{"compound": "an adatom of Ca on free-standing monolayer 2H-WS2", "method": "hybrid DFT (HSE06)", "remark": "such sites, shapes and spins missed their lab check", "Ca atom height h relative to the outer atomic plane of the sheet at charge +1 [Å]": 2.13, "Bader (QTAIM) charge of the Ca atom, q = +1 [e]": 1.20}